DFT results

RbGa2F7 (Cmmm) by r2SCAN meta-GGA -> mean electron effective mass 0.47 electron masses
Na2LiPSe4 (I-4) by DFT (PBEsol) -> mean electron effective mass 0.86 electron masses
Cs₂AgBiCl₆ (I4/m, tetragonal) by DFT (PBEsol) -> mean electron effective mass 0.38 electron masses
PbSbO₂I (Cmcm, orthorhombic) by r2SCAN meta-GGA (remark: doubtful: two programs disagree under PBEsol) -> mean electron effective mass 0.36 electron masses
CdZn₂HgSe₃Te (Cm, monoclinic) by HSE06 hybrid DFT -> mean electron effective mass 0.09 electron masses
BiSbSeTe2 (Cm) by r2SCAN+D3(BJ) -> mean electron effective mass 0.18 electron masses
Te2As2S (R-3m), sheet, 1 layer by r2SCAN+D3(BJ) -> mean electron effective mass 0.10 electron masses
SrCaCd2P3 (Cm) by DFT (PBEsol) -> mean electron effective mass 0.22 electron masses
Zn₃STe₂ (Cc, monoclinic) by r2SCAN meta-GGA -> mean electron effective mass 0.14 electron masses
Cu₂SnCl₆ (R3, rhombohedral) by TASK -> mean electron effective mass 0.77 electron masses
SrCaSi (F4̄3m, cubic) by vdW-DF-C09 -> mean electron effective mass 1.33 electron masses
beta-NaS (P63/mmc) by mTASK -> mean electron effective mass 0.75 electron masses
CsH2I (Pmmn) by r2SCAN+rVV10 -> mean electron effective mass 1.16 electron masses
Ga₅As₄Sb (I4̄m2, tetragonal) by r2SCAN meta-GGA -> mean electron effective mass 0.04 electron masses
Cs₂TeCl₄Br₂ (I4/mmm, tetragonal) by v2-sregTM -> mean electron effective mass 0.64 electron masses
Cs2Rb2K4PdPt3Te8 (P1) by rev-vdW-DF2 (remark: doubtful) -> mean electron effective mass 0.47 electron masses
CsRb₄Br₅ (I4/mmm, tetragonal) by HSE06 hybrid DFT -> mean electron effective mass 0.39 electron masses
CdSiSb₂ (I4̄2d, tetragonal) by DFT-LDA (remark: doubtful: the gap is so narrow that the bands may be inverted) -> mean electron effective mass 0.02 electron masses
CsRbLi₂Cd₂Te₄ (C222, orthorhombic) by PBEsol+D3 -> mean electron effective mass 0.15 electron masses
Ag4Al3GaS8 (C2) by rMS-RPBEl -> mean electron effective mass 0.23 electron masses
Ca4BiAsO (Cmcm) by EV93 -> mean electron effective mass 0.26 electron masses
TiSnPtSe₆ (P312, trigonal), sheet, 1L by r2SCAN+rVV10 -> mean electron effective mass 0.69 electron masses
Ga2SiS (I-42d) by DFT (PBEsol) (remark: doubtful) -> mean electron effective mass 0.10 electron masses
RbKZn₂P₂ (P3̄m1, trigonal) by HSE12 -> mean electron effective mass 0.21 electron masses